LiMn2O4 (lithium manganese(III,IV) oxide) (Imma)
functional: r²SCAN+U
swelling with the Li, against the emptied crystal: 7.3 %
mean voltage for removing all the Li: 3.89 V
mean binding energy of the Li: 3.89 eV per atom
energy above rivals with all the Li removed: 67 meV per atom
energy above rivals once emptied of Li: 67 meV per atom

F7LiV2 (C2/c)
functional: r²SCAN+U
swelling with the Li, against the emptied crystal: -1.4 %
mean voltage for removing all the Li: 4.48 V
mean binding energy of the Li: 4.48 eV per atom
energy above rivals with all the Li removed: 23 meV per atom
energy above rivals once emptied of Li: 23 meV per atom